Calculations on RbBrF2 (space group P63/mmc) with DFT (LDA) yield a static ε_r of 5.0. With WC, we obtain for YHfPt4Ga2 (space group P-6m2) a DOS within ~0.2 eV of E_F of 0.482 states/eV per atom. With DFT-PBEsol, we obtain for Cr4Pd (space group Fmmm) a V/N of 11.9 Å3/atom. Calculations on Cu5PdV2 (space group C222) with DFT-PBEsol (remark: not the ground state) yield a formation energy per atom of 0.10 eV per atom. Calculations on IrMo2Ni (space group Pmmm) with DFT-r2SCAN yield a ρ(300 K) of 17.5 uOhm cm. Calculations on Ba2HfO6Zr (space group Fm-3m) (at 20 GPa) with DD-r2SCANH yield a calculated E_g^dir of 5.904 eV. Calculations on NiCu2In (space group P4/mmm) (on the lattice of NiCu2Al) with DFT-PBEsol yield a calculated band-gap energy of 0.00 eV. With DFT-r2SCAN, we obtain for FeInRh2 (space group R-3m) (remark: not the ground state) a cell length a of 4.384 Å, a c lattice constant of 10.77 Å, a volumetric mass density of 10.46 g/cm³, a mean NN distance of 2.682 Å, a minimum first-shell distance around In of 2.682 Å and a first-shell In bond distance (max.) of 2.689 Å.